First-principles data

Calculations on the (111) surface of SrPd3O4 [Pm-3n] with DFT-r2SCAN yield a surface energy σ of 1.49 J m⁻².
Calculations on the SmAuPb (10-13) surface [No. 186] with DFT-r2SCAN yield a surface energy σ of 1.01 J m⁻².
With r2SCAN+rVV10, we obtain for the (10-1) surface of P4S5 [P21/m] a surface energy σ of 0.17 J m⁻².
Calculations on the In3AsSe6 (001) surface [No. 6] with r2SCAN+rVV10 yield a surface energy σ of 0.16 J m⁻².